DFT results

Task: estimate the detailed balance with unit sticking on optB88-vdW//rev-vdW-DF2 result for Si(CH3)3(OC(CF3)(CHC(CF3)(O))) adsorbed on Ru(0001) (remark: the same calculation in rev-vdW-DF2 missed its lab check on binding energies).
Answer: log10 of the desorption rate constant in s⁻¹ at 200 °C -9.5, log10 of the desorption rate constant in s⁻¹ at 300 °C -4.3 and log10 of the desorption rate constant in s⁻¹ at 400 °C -0.6

Task: estimate the HSE06 ΔSCF on r2SCAN geometries result for an In atom (with a share of the trapped electrons; neighbours O at 2.08, 2.18 and 2.18 Å; nearest metal In at 2.87 Å; 2.18 Å from the defect) at an O vacancy (charge 0; the missing O was bonded to 3 In and 1 Ga; nearest metals In at 2.2 Å, Ga at 2.2 Å, In at 2.4 Å, In at 2.8 Å and In at 3.0 Å) in low-density amorphous InGaZnO4 (5.53 g/cm³) (remark: not checked against measurements; a learned potential made the glass).
Answer: ΔBE(In 3d) relative to the In mean in the defect-free film 0.60 eV

Task: estimate the HSE06-D3(BJ)//r2SCAN+rVV10 with a ωB97M-V cluster correction result for the reaction Si2H5* + H* → SiH2* + SiH4(g) (elimination from an adsorbed fragment; the group's SiH3 leaves with the other site's H) at two neighbouring atoms of a step's edge (Si-Si2H5 and Si-H) on Si(001)-(2×1):H surface with SB steps of the nonrebonded type, bare only at the reaction site (4.73 nm² cell) (remark: not checked against measurements).
Answer: overall reaction energy, products separated 1.23 eV and reaction energy to the adsorbed products, before desorption 2.43 eV

Task: estimate the HISS result for interstitial H next to interstitial O in α-quartz SiO2 in P3221 (net spin 0 μB at charge +1 and 1 μB at charge 0, in a metastable form at charge 0) (remark: this method missed its lab check).
Answer: trap level Et − Ev (0/+1) 2.90 eV and trap depth Ec − Et (0/+1) 6.07 eV

Task: estimate the r2SCAN+rVV10 result for the ligand transfer F* + Si(CH3)3(NMe2) → NMe2* + SiF(CH3)3, which hands NMe2 to a top Hf atom (originally bonded to 5 F and 1 O) on amorphous HfO2 with 6.7×10¹⁴ F atoms/cm² (1.19 nm² cell) (remark: this method missed its lab check on barriers; one patch of a glass that a learned potential made; the surface is metastable, as it has a lower form).
Answer: E(TS) − E(adsorbed state) 1.25 eV, transition state energy with respect to the separated reactants 0.05 eV, barrier for the reverse step, starting from the adsorbed products 0.54 eV and overall activation energy with desorption included, taken as the largest climb from any state to a later one 1.25 eV

Task: estimate the RPBE//rev-vdW-DF2 result for Mo(PhEt)2 adsorbed on Mo(110) precovered with 9.1 NH per nm² (1.75 nm² cell, PhEt: ethylbenzene) (remark: the same calculation in rev-vdW-DF2 missed its lab check on clean surfaces; the program warned about an electronic state; it binds differently on the clean surface).
Answer: change in adsorption energy relative to the clean surface (positive = weaker binding) 0.30 eV

Task: estimate the r2SCAN-D4//PBE0-D3(BJ) result for the gas-phase reaction Al(dmap)Cl2 → AlHCl2 + CH3N(CH3)CH2C(CH3)O (dmap: 1-dimethylamino-2-propoxide) (remark: not checked against measurements).
Answer: ΔrH(298 K) 318.1 kJ mol⁻¹

Q: What does r2SCAN+rVV10//rev-vdW-DF2 give for Ta(CH3O)2(NH) adsorbed on N-terminated ε-TaN(10-11) (remark: the same calculation in rev-vdW-DF2 missed its lab check)?
A: The energy of formation from Ta(s), CH4(g), H2O(g), NH3(g) and H2(g) is -3.35 eV.